Compound; Space group; Theory; Calculated VBM–CBM gap [eV]
I6Mg2Pb; P-3m1; DD-RSH-CAM with spin-orbit coupling; 3.1
As4Be4LiRb3; P-3m1; HSE06; 1.6
Pb2CdF6; Immm; PBE0; 5.9
F4HfORb2; Pnma; r2SCAN+rVV10; 5.7